Calculated properties

- Mo(CH2CHCHCH2)* + O* → Mo(CH2CHCCH2)* + OH* on Mo(110): harmonic transition-state theory on RPBE//rev-vdW-DF2 (remark: a bond is so stretched that an adsorbate may be little more than its pieces) log10 of the reverse rate constant in s⁻¹ at 300 °C, per site at unit coverages 7.1
- the reaction AlH2Cl* → AlH2* + Cl* on Al-terminated γ-TiAl(110): harmonic transition-state theory on r²SCAN+rVV10//rev-vdW-DF2 (remark: the same calculation in rev-vdW-DF2 missed its lab check on barriers; the slab's lower magnetic state isn't used) log10 of the reverse rate constant in s⁻¹ at 300 °C, per site at unit coverages 11.6, log10 of the reaction probability per gas-surface collision at 300 °C 0.0
- *AlFI → *AlI + *F on Al3Ta(110) (Al-terminated): harmonic transition-state theory on r²SCAN+rVV10//rev-vdW-DF2 (remark: the same calculation in rev-vdW-DF2 missed its lab check on barriers; the surface itself rearranges) log10 of the reverse rate constant in s⁻¹ at 300 °C, per site at unit coverages 13.0
- dissociation of adsorbed CoCl2 into adsorbed CoCl and Cl on the Al/Co-terminated CoAl(110) surface: harmonic transition-state theory on r²SCAN+rVV10//rev-vdW-DF2 (remark: the same calculation in rev-vdW-DF2 missed its lab check on barriers; the energy of spin polarization is rev-vdW-DF2's; the program warned about an electronic state; may be off by tenths of an eV, from the treatment of spin; may be too high, as its change with spin is borrowed; it probably has a faster way to split; no saddle was found on the path; the slab's lower magnetic state isn't used) log10 of the reverse rate constant in s⁻¹ at 300 °C, per site at unit coverages 7.8